DFT results

With DFT (r2SCAN), we obtain for Pt3MnGe (P-1, No. 2) a Mn 3d PDOS per atom integrated over occupied states of 5.4, an E_F-referenced center of mass of the occupied Mn 3d partial DOS of -3.28 eV, a Pt 5d PDOS per atom integrated over occupied states of 9.1, an E_F-referenced center of mass of the occupied Pt 5d partial DOS of -3.61 eV, a Ge 4s PDOS per atom integrated over occupied states of 1.4 and an E_F-referenced center of mass of the occupied Ge 4s partial DOS of -10.00 eV.
With DFT (r2SCAN), we obtain for ZnHfSc2N (P4/mmm, No. 123) a N 2p PDOS per atom integrated over occupied states of 4.2 and an E_F-referenced center of mass of the occupied N 2p partial DOS of -4.90 eV.
Calculations on bismuth chromite (P2_1/c, No. 14) with r2SCAN+U yield a Bi 6s PDOS per atom integrated over occupied states of 1.7, a VBM-referenced center of mass of the occupied Bi 6s partial DOS of -9.31 eV, a Bi 6p PDOS per atom integrated over occupied states of 1.4, a VBM-referenced center of mass of the occupied Bi 6p partial DOS of -4.47 eV, a Cr 3d PDOS per atom integrated over occupied states of 4.1 and a VBM-referenced center of mass of the occupied Cr 3d partial DOS of -2.36 eV.
With DFT (r2SCAN), we obtain for ZnPmSbO (P4/nmm, No. 129) a Sb 5p PDOS per atom integrated over occupied states of 4.4, a VBM-referenced center of mass of the occupied Sb 5p partial DOS of -2.82 eV, an O 2p PDOS per atom integrated over occupied states of 4.8 and a VBM-referenced center of mass of the occupied O 2p partial DOS of -4.63 eV.
Calculations on Bi2GaCa2 (Cmc2_1, No. 36) with r2SCAN+rVV10 yield a Ga 4s PDOS per atom integrated over occupied states of 1.4, an E_F-referenced center of mass of the occupied Ga 4s partial DOS of -6.18 eV, a Ga 4p PDOS per atom integrated over occupied states of 2.1, a Bi 6s PDOS per atom integrated over occupied states of 1.8, an E_F-referenced center of mass of the occupied Bi 6s partial DOS of -11.41 eV and a Bi 6p PDOS per atom integrated over occupied states of 4.2.
With DFT (r2SCAN), we obtain for Sc2HfGaC (P4/mmm) a Sc 3d PDOS per atom integrated over occupied states of 1.8, an E_F-referenced center of mass of the occupied Sc 3d partial DOS of -2.33 eV, a Hf 5d PDOS per atom integrated over occupied states of 2.9, an E_F-referenced center of mass of the occupied Hf 5d partial DOS of -2.59 eV, a Ga 4s PDOS per atom integrated over occupied states of 1.2 and an E_F-referenced center of mass of the occupied Ga 4s partial DOS of -6.66 eV.
Calculations on GaRh5Ta2 (Pbam, No. 55) with DFT (r2SCAN) yield a Ta 5d PDOS per atom integrated over occupied states of 3.7, an E_F-referenced center of mass of the occupied Ta 5d partial DOS of -3.98 eV, a Rh 4d PDOS per atom integrated over occupied states of 8.3, an E_F-referenced center of mass of the occupied Rh 4d partial DOS of -3.40 eV, a Ga 4s PDOS per atom integrated over occupied states of 1.1 and an E_F-referenced center of mass of the occupied Ga 4s partial DOS of -8.10 eV.
With DFT (r2SCAN), we obtain for Nb2Hf4C3S3 (C2/c, No. 15) a Hf 5d PDOS per atom integrated over occupied states of 3.0, a Nb 4d PDOS per atom integrated over occupied states of 4.1, an E_F-referenced center of mass of the occupied Nb 4d partial DOS of -3.72 eV, a C 2p PDOS per atom integrated over occupied states of 3.3, an E_F-referenced center of mass of the occupied C 2p partial DOS of -4.34 eV and a S 3p PDOS per atom integrated over occupied states of 4.6.
With DFT (r2SCAN), we obtain for AuAgPd3Sr (P-6m2, No. 187) a Pd 4d PDOS per atom integrated over occupied states of 9.5, an E_F-referenced center of mass of the occupied Pd 4d partial DOS of -2.17 eV, an Ag 4d PDOS per atom integrated over occupied states of 9.9, an E_F-referenced center of mass of the occupied Ag 4d partial DOS of -4.57 eV, an Au 5d PDOS per atom integrated over occupied states of 9.8 and an E_F-referenced center of mass of the occupied Au 5d partial DOS of -4.27 eV.
With r2SCAN+rVV10, we obtain for C13H12Cl2FeN3O3 (P-1, No. 2) a C 2p PDOS per atom integrated over occupied states of 2.6, a VBM-referenced center of mass of the occupied C 2p partial DOS of -5.15 eV, an O 2p PDOS per atom integrated over occupied states of 4.7, a VBM-referenced center of mass of the occupied O 2p partial DOS of -3.62 eV, a Cl 3p PDOS per atom integrated over occupied states of 5.6 and a VBM-referenced center of mass of the occupied Cl 3p partial DOS of -1.70 eV.
With r2SCAN+rVV10, we obtain for YPbRbCl6 (P-31c, No. 163) a Cl 3p PDOS per atom integrated over occupied states of 5.5 and a VBM-referenced center of mass of the occupied Cl 3p partial DOS of -1.54 eV.
Calculations on PaBaCsO4 (I4mm, No. 107) with DFT (r2SCAN) yield a Cs 5p PDOS per atom integrated over occupied states of 5.9, a VBM-referenced center of mass of the occupied Cs 5p partial DOS of -7.14 eV, a Ba 5p PDOS per atom integrated over occupied states of 5.9, a VBM-referenced center of mass of the occupied Ba 5p partial DOS of -11.72 eV, a Pa 6d PDOS per atom integrated over occupied states of 1.7 and a VBM-referenced center of mass of the occupied Pa 6d partial DOS of -2.86 eV.
With DFT (r2SCAN), we obtain for AuPd2Sc2 (P4/mbm, No. 127) a Sc 3d PDOS per atom integrated over occupied states of 1.7, an E_F-referenced center of mass of the occupied Sc 3d partial DOS of -2.58 eV, a Pd 4d PDOS per atom integrated over occupied states of 9.3, an E_F-referenced center of mass of the occupied Pd 4d partial DOS of -3.70 eV, an Au 5d PDOS per atom integrated over occupied states of 9.7 and an E_F-referenced center of mass of the occupied Au 5d partial DOS of -4.59 eV.
With DFT (r2SCAN), we obtain for AlZr6S2 (Pnnm, No. 58) a Zr 4d PDOS per atom integrated over occupied states of 3.1, an E_F-referenced center of mass of the occupied Zr 4d partial DOS of -1.69 eV, an Al 3p PDOS per atom integrated over occupied states of 2.4, an E_F-referenced center of mass of the occupied Al 3p partial DOS of -1.95 eV, a S 3p PDOS per atom integrated over occupied states of 4.5 and an E_F-referenced center of mass of the occupied S 3p partial DOS of -5.71 eV.
With r2SCAN+rVV10, we obtain for LaBr2F (P6_3/mmc, No. 194) a F 2p PDOS per atom integrated over occupied states of 5.4 and a VBM-referenced center of mass of the occupied F 2p partial DOS of -4.48 eV.
Calculations on ScBa3Sb2O9 (P-3m1, No. 164) with DFT (r2SCAN) yield a Sb 5p PDOS per atom integrated over occupied states of 1.1, an E_F-referenced center of mass of the occupied Sb 5p partial DOS of -7.15 eV, an O 2p PDOS per atom integrated over occupied states of 5.1 and an E_F-referenced center of mass of the occupied O 2p partial DOS of -4.80 eV.